Calculated properties

α-quartz SiO2(10-10) with a vicinal silanol density of 7.6 nm⁻², band of the Si-O stretch of OH bonded to Si (the lower in wavenumber of 2 such; 3 modes per cell) at the reacting site before the step O-H* + HfCl4 → O-HfCl3* + HCl, supercell cross-section 1.3 nm² / r²SCAN+rVV10 / mean internuclear distance r of the bonds taking part in the stretch: 1.634 Å / Cartesian interatomic force constant along the bond: 25.0 eV/Å²